Simulation summary

Mg2Ga5 (I4/mmm), cell and coordinates from the r²SCAN meta-GGA; r2SCAN+SOC + Boltzmann transport with a constant mean free path (remark: the same calculation in r2SCAN missed its lab check; a component's sign depends on the scattering that is assumed); ordinary R_H (B ∥ a, B → 0, 295 K): 4.72 ×10⁻¹⁰ m³/C; 295 K low-field ordinary Hall coefficient (B along c, electrons negative, holes positive): -0.448 ×10⁻¹⁰ m³/C; ordinary ⟨R_H⟩ (295 K, B → 0, orientation average): 3.00 ×10⁻¹⁰ m³/C
electron-induced loss of a singly charged hydrogen cation from gas-phase ReH3 leaving neutral ReH2 and 2 free electrons; ωB97M-V//ωB97X-D3(BJ) (remark: not checked against measurements; a ground state's spin is unsure); 0 K thermochemical threshold energy: 16.11 eV
amorphous SiO2 surface with an OH density of 4.1 nm⁻², reaction O-H* + HfI4 → O-HfI3* + HI at a full inhibitor layer of bis(dimethylamino)dimethylsilane (bound by SiMe2(NMe2)2 + H* → SiC4H12N* + C2H7N; 2.1 per nm²), 1.45 nm² of surface per supercell; r2SCAN+rVV10 (remark: not checked against measurements; one patch of a glass that a learned potential made; the slab has a lower form); apparent barrier (transition state vs. separated reactants): -0.05 eV; energy barrier with respect to the adsorbed state: 0.60 eV; increase in TS energy caused by the inhibitor, relative to the uninhibited surface, each at its best site: 0.76 eV; ΔE, separated reactants → adsorbed products: -0.14 eV; reaction energy between isolated reactants and isolated products: -0.48 eV
splitting of the silicon model compound Si(SiH3)2(OH)-SiH3 at the Si-Si bond by the HF2⁻ anion in water, no further explicit waters, etchant at 1 mol/L, associative path; DLPNO-CCSD(T)/CBS//B3LYP-D4 plus ωB97M-V/SMD solvation (remark: this method missed its lab check; with so few waters the separated reactants lie too high, so the etchant seems too reactive); G_rel of the reactant complex (RC) at 25 °C, with the infinitely separated reactants set to zero: 3.7 kJ/mol; activation free energy ΔG‡ from the isolated reactants to TS1 at 25 °C (H transfer with formation of the Si-F bond): 60.5 kJ/mol; Gibbs free energy of the intermediate (adduct) relative to the separated reactants at 25 °C: 27.5 kJ/mol; Gibbs free energy of TS2 (Si–Si cleavage with 2 H transfers) relative to the separated reactants at 25 °C: 63.6 kJ/mol; Gibbs free energy of the product complex relative to the separated reactants at 25 °C: -102.5 kJ/mol